Computed values

Formula & System & Theory & Remark & Result \\
\hline
solid Zr(C5H4SiMe3)(C7H7) (C5H4SiMe3 has SMILES C[Si](C)(C)c1cc[cH-]c1, C7H7 has SMILES C1=CC=C[CH-]C=C1) & molecular solid, space group: P21/c, formula units per primitive cell: 4 & r²SCAN+rVV10//rev-vdW-DF2 & the same calculation in rev-vdW-DF2 missed its lab check on differences between like compounds; melting and decomposition are ignored & log10 vapour pressure (Pa) at 25 °C -3.6; log10 vapour pressure (Pa) at 75 °C -0.6; log10 vapour pressure (Pa) at 125 °C 1.6; log10 vapour pressure (Pa) at 175 °C 3.2; sublimation temperature at 1 Torr vapor pressure 414 K \\
low-density a-InGaZnO$_4$ model with ρ = 5.53 g·cm⁻³ & O atom (bonded to 1 In, 1 Ga and 1 Zn; 3.21 Å from the defect) at interstitial H (charge +1; as a hydroxyl; nearest metals In at 2.6 Å, In at 2.6 Å, Zn at 2.8 Å, Ga at 3.0 Å and Ga at 3.0 Å) & r2SCAN & not checked against measurements; a learned potential made the glass; without the cell's charged background, about 0.2 eV higher per unit of positive charge; with the core hole its sign may differ & initial-state O 1s core-level binding energy shift relative to the O average in the defect-free film -0.14 eV; ΔE$_B$(O 1s, initial state) with respect to the same site in the defect-free cell 0.13 eV \\